- Br3NaSn [R3c, No. 161]: r²SCAN+rVV10 low-frequency dielectric constant 21.5
- Ba5In3PbTl2 [P-6m2, No. 187]: r²SCAN calculated density 6.77 g/cm^3, cohesive energy (E_coh) 2.82 eV atom⁻¹, electronic DOS g(EF) 0.333 per eV per atom
- GaKS2 [I-42d, No. 122], wavelength: 1064: at 1064 nm, PBE carried to HSE06's gap by Miller's rule maximum phase-matched d_eff at 1064 nm 0.00 pm/V, nonlinear optical figure of merit d²/n³ for phase matching at 1064 nm 0.00 pm²/V², d_powder(1064 nm) 10.57 pm/V, largest second-harmonic d coefficient for all-parallel polarisations at a fundamental wavelength of 1064 nm 14.44 pm/V
- CaH4I2Si2 [C2/m, No. 12]: r²SCAN electron effective mass 0.38 m_0
- MgP2Zn2 [P-3m1, No. 164]: r²SCAN, of the electrons alone, at long wavelengths RI 3.255, optical anisotropy Δn 0.035
- defect stannite ZnIn2Se4 [I-42m]: r²SCAN+rVV10 E_form -0.74 eV atom⁻¹
- S4SiSnSr [Ama2, No. 40]: DD-RSH-CAM with spin-orbit coupling computed band-gap energy 2.71 eV
- AsCuTe2 [R3m, No. 160]: HSE06 computed lowest direct bandgap 0.68 eV, calculated density 6.25 g/cm^3, ΔE vs. competing phases 82 meV atom⁻¹
- CuF2O2Ta [Cmcm, No. 63]: the Bethe-Salpeter equation (on r²SCAN's bands) S1 exciton binding energy (BSE) 0.514 eV, energy of the first bright exciton relative to the lowest singlet exciton 0.000 meV, first bright exciton's total oscillator strength 0.92 per nm³, lowest bright exciton oscillator strength for optimally polarised light 2.8 per nm³, singlet–triplet energy gap ΔEST 30.8 meV
- Be7CuOs2Si2 [R3m, No. 160]: r²SCAN net spin moment 0.00 Bohr magnetons per atom
- Li2Se [P4/nmm, No. 129]: r²SCAN calculated density 3.03 g/cm^3, ΔE vs. competing phases 78 meV atom⁻¹, cohesive energy (E_coh) 3.25 eV atom⁻¹ [lab value: Li2Se (Fm-3m): density = 2.91 g/cm³, cohesive energy = 3.34 eV per atom (heats of formation)]
- NaFeF3 [Cc]: r²SCAN+U computed lowest direct bandgap 2.93 eV